Q: What does PBE+U give for trigonal Mg4V2O9 (#165)?
A: The volume is 10.3 Å³ per atom.

Q: What does DFT (LDA) give for cubic thorium dodecaboride (ThB12) (#225) (under biaxial strain of +2.4% in the (111) plane)?
A: The volume is 8.5 Å³ per atom.

Task: estimate the rev-vdW-DF2 result for Sn2AsBr (Amm2) (-1.5% uniaxial strain along [100]).
Answer: volume 27.6 Å³ per atom

Q: What does DFT (PBE) give for trigonal Cu2ClBr (#156) (under biaxial strain of +0.8% in the (0001) plane)?
A: The volume is 22.1 Å³ per atom.

Q: What does DFT (PBE) give for tetragonal Hf2Zr3O10 (#139) (under biaxial strain of +2.25% in the (001) plane)?
A: The volume is 11.5 Å³ per atom.

Task: estimate the DFT (PBE) result for PdNi3Ge4 (Pm).
Answer: volume 14.7 Å³ per atom

Q: What does DFT (PBEsol) give for cubic ScAgO3 (#221)?
A: The volume is 12.2 Å³ per atom.

Q: What does DFT (PBE) give for orthorhombic TiTa (#65) (under biaxial strain of +1% in the (010) plane)?
A: The volume is 17.8 Å³ per atom.

Task: estimate the r²SCAN+SOC result for monoclinic SrTaNO2 (#12).
Answer: volume 13.2 Å³ per atom

Task: estimate the CHGNet 0.3.0 (machine-learned potential) result for CoRh (P4/mmm) (at 12 GPa).
Answer: volume 12.0 Å³ per atom

Q: What does DFT (PBE) give for orthorhombic W4Ag3 (#42)?
A: The volume is 16.7 Å³ per atom.

Q: What does PET-OMAD-S (machine-learned potential) give for monoclinic Ta5Pt3Si8 (#6) (under biaxial strain of +2.25% in the (001) plane)?
A: The volume is 15.3 Å³ per atom.